[r²SCAN] Cd₆TeS₄Se (space group Cm): mean distance from S to its 4 nearest neighbours = 2.570 Å, mean distance from Te to its 4 nearest neighbours = 2.780 Å
[r²SCAN] Hg₆TeSSe₄ (space group Cm): mean distance from S to its 4 nearest neighbours = 2.593 Å, mean distance from Te to its 4 nearest neighbours = 2.816 Å
[HSE06] Cd₃PbSe₂TeS (space group Fmm2): mean distance from S to its 4 nearest neighbours = 2.645 Å
[r²SCAN] ordered ScAgTiSe₃.₅S₀.₅ (space group Cm): mean distance from S to its 4 nearest neighbours = 2.509 Å, mean distance from Se to its 4 nearest neighbours = 2.631 Å
[r²SCAN] In₂Lu₆S₇O₅ (space group P1): mean distance from S to its 4 nearest neighbours = 2.687 Å
[HSE06] Mg6Zn2Se5STe2 (space group Fmm2): mean distance from S to its 4 nearest neighbours = 2.480 Å
[r²SCAN] Zr₂Hf₂S₃O₃ (space group Cm): mean distance from S to its 4 nearest neighbours = 2.542 Å, mean distance from O to its 4 nearest neighbours = 2.233 Å
[HSE06] MnCuRbTeS (space group C222₁) (remark: not the ground state): mean distance from S to its 4 nearest neighbours = 2.440 Å
[PBEsol] Ga₂AgAsSeS (space group C222₁): mean distance from S to its 4 nearest neighbours = 2.405 Å
[HSE06] ordered Cd₀.₂₅Zn₀.₇₅Se₀.₂₅S₀.₅Te₀.₂₅ (space group Imm2): mean distance from S to its 4 nearest neighbours = 2.440 Å
[PBEsol] Cu2SnTeS2 (space group Cc): mean distance from S to its 4 nearest neighbours = 2.329 Å, mean distance from Te to its 4 nearest neighbours = 2.690 Å
[HSE06] ordered CdGa₄P₄Se₀.₅S₀.₅ (space group Pm): mean distance from S to its 4 nearest neighbours = 2.484 Å, mean distance from Se to its 4 nearest neighbours = 2.564 Å
[PBEsol] ordered Mg₀.₂₅Cd₀.₂₅Zn₀.₅Se₀.₅S₀.₅ (space group Cm): mean distance from S to its 4 nearest neighbours = 2.417 Å, mean distance from Se to its 4 nearest neighbours = 2.517 Å
[HSE06] Zn₃TeS₂ (space group Cmc2₁): mean distance from S to its 4 nearest neighbours = 2.366 Å
[HSE06] HgBe₃Te₂S₂ (space group Cmm2): mean distance from S to its 4 nearest neighbours = 2.292 Å
[r²SCAN] BiSn₂SbS₅ (space group Cm): mean distance from S to its 4 nearest neighbours = 2.810 Å
[HSE06] ordered LiAlSe₀.₅S₁.₅ (space group C2): mean distance from S to its 4 nearest neighbours = 2.354 Å, mean distance from Se to its 4 nearest neighbours = 2.457 Å
[r²SCAN] HfBi₂Cu₂O₄SeS (space group Cmcm): mean distance from S to its 4 nearest neighbours = 2.390 Å